## palladium platinum silicide PdPtSi2 [Pmc2_1]
PET-OMat-S (machine-learned potential) results
Voigt–Reuss–Hill shear modulus: 61.26 GPa
Hill-averaged Young's modulus: 162.8 GPa
Hill-averaged Poisson ratio: 0.329
longitudinal wave velocity of the polycrystalline aggregate: 4.963 km s⁻¹
transverse elastic wave velocity in the polycrystal: 2.505 km s⁻¹
Debye temperature from elastic wave velocities: 337.5 K

## Ba2GaSbO6 [Fm-3m]
r2SCAN results
min. optical phonon freq. at Γ (imag. as negative): 134.5 cm⁻¹
ne − no: 0.000

## In5P2As3 [Cm], at 6 GPa
PBEsol results
min. optical phonon freq. at Γ (imag. as negative): 38.62 cm⁻¹

## yttrium sesquiselenide (Y2Se3) [P-3m1]
PBEsol results
calculated Eg: 1.01 eV

## niobium osmium antimonide NbOsSb [F-43m]
GAM results
Voigt–Reuss–Hill shear modulus: 77.15 GPa
Hill-averaged Young's modulus: 201.8 GPa
elastic modulus C11: 267.8 GPa
elastic modulus C12: 128.1 GPa
elastic modulus C44: 82.46 GPa

## MgSc3Co2 intermetallic [P4/mmm]
WC results
remark: doubtful: it includes the strain energy of another functional's geometry
enthalpy of formation: -0.27 eV/atom

## In6P3NSb2 [P3m1]
r2SCAN results
electronic density of states near the Fermi level (within about 0.4 eV): 0.092 states/eV per atom

## cadmium manganese iodide Cd2MnI6 [P-31m]
LDA results
total magnetic moment per atom: 0.56 μB per atom

## Ru4NiPdAl4 intermetallic [Amm2], -1.5% uniaxial strain along [001], other dimensions held
LDA results
electronic density of states near the Fermi level (within about 0.2 eV): 1.062 states/eV per atom

## BaSrGa2 [P4/mmm]
PBEsol results
remark: without LO-TO splitting
highest Γ-point phonon frequency: 130 cm⁻¹

## barium aluminum tantalate (Ba2AlTaO6) [Fm-3m]
r2SCAN results
Voigt–Reuss–Hill shear modulus: 105.4 GPa
Hill-averaged Young's modulus: 264.1 GPa
Hill-averaged Poisson ratio: 0.253
longitudinal wave velocity of the polycrystalline aggregate: 6.484 km s⁻¹
transverse elastic wave velocity in the polycrystal: 3.728 km s⁻¹

## barium silicofluoride (BaSiF6) [R-3m]
r2SCAN results
static dielectric constant κ: 7.3

## LaRh2Pt3 [Cmmm]
PBEsol results
min. optical phonon freq. at Γ (imag. as negative): 51.94 cm⁻¹
dimensionless electron–phonon coupling λel-ph: 0.396
300 K electron mean free path: 5.702 nm

## Ta2WTi intermetallic [F-43m]
EAM (force field) results
remark: without LO-TO splitting
highest Γ-point phonon frequency: 242 cm⁻¹

## sodium magnesium copper fluoride NaMgCuF6 [P312]
HSE06 results
calculated Eg: 4.19 eV

## zirconium sulfide Zr2S [P6_3/mmc], -1.5% uniaxial strain along [0001]
PBEsol results
electronic density of states near the Fermi level (within about 0.2 eV): 0.393 states/eV per atom
strain energy: 2.918 meV atom⁻¹
uniaxial stress σ (positive in tension): -3.305 GPa

## iodine pentafluoride (IF5) [Cmc2_1]
rVV10 results
remark: without LO-TO splitting
highest Γ-point phonon frequency: 633 cm⁻¹

## LiMgPtBi intermetallic [F-43m]
r2SCAN results
atomic volume: 18.4 A^3/atom

## BaZrSb2O8 [P-3m1]
r²SCAN+D3(BJ)-ATM results
calculated Eg: 3.32 eV

## niobium nitride Nb4N5 [I4/m], -1.6% biaxial strain in the (001) plane
TASK results
electronic density of states near the Fermi level (within about 0.2 eV): 0.170 states/eV per atom

## lanthanum scandium gallium nitride LaSc3GaN5 [R3m]
r2SCAN results
electron band mass: 0.37 m0

## tantalum tetratelluride (TaTe4) [P4/mcc]
LDA results
min. optical phonon freq. at Γ (imag. as negative): 38.21 cm⁻¹

## MgCd3SeTe3 [Pm]
optB88-vdW results
hole effective mass (harmonic mean over directions): 0.196 m0

## Ga2Al3P3Bi2 [Imm2]
r2SCAN results
theoretical density: 4.970 g/cm3
average nearest-neighbor distance: 2.447 Å
a-axis lattice constant: 4.100 Å
lattice parameter b: 20.49 Å
unit-cell edge length c: 5.815 Å
average Bi-site bond length (4 nearest neighbors): 2.684 Å

## copper cadmium arsenide CuCdAs [P6_3mc]
HSE06 results
enthalpy of formation: -0.11 eV/atom

## ordered Al0.25In0.5Ga0.25Te0.5Se0.25S0.25 [Cm]
PET-OMat-S+D3(BJ) (machine-learned potential) results
enthalpy of formation: -0.43 eV/atom

## lithium magnesium indium oxide LiMgInO3 [Imm2]
HSE06 results
calculated Eg: 4.25 eV

## ZrNbAl4 intermetallic [F-43m], -0.5% biaxial strain in the (001) plane
r2SCAN results
remark: without LO-TO splitting
highest Γ-point phonon frequency: 530 cm⁻¹

## manganese aluminum (MnAl) [P4/mmm], at 15 GPa
r2SCAN results
remark: doubtful: the cell isn't fully relaxed
electronic density of states near the Fermi level (within about 0.2 eV): 0.735 states/eV per atom
mean carrier speed at the Fermi energy: 3.556 10⁵ m/s
degree of spin polarisation around EF: 5.49 %
max. atomic spin moment ms: 2.509 Bohr magnetons
experimental value: MnAl (τ, P4/mmm) at ambient pressure: ordered moment = 1.94 μB (for Mn)

## ordered Pd2In0.5Ga0.5Al2 [C2/m], -3% uniaxial strain along [001], other dimensions held
PBEsol results
min. optical phonon freq. at Γ (imag. as negative): 58.44 cm⁻¹

## Ba3HfTiSnO9 [P3m1]
r2SCAN results
remark: without LO-TO splitting
highest Γ-point phonon frequency: 783 cm⁻¹

## lutetium bismuth telluride Lu2BiTe [C2/m]
r2SCAN results
a-axis lattice constant: 7.508 Å
lattice parameter b: 4.333 Å
unit-cell edge length c: 7.458 Å
theoretical density: 9.972 g/cm3
average nearest-neighbor distance: 3.053 Å
average distance between Lu and its 6 nearest neighbours: 3.057 Å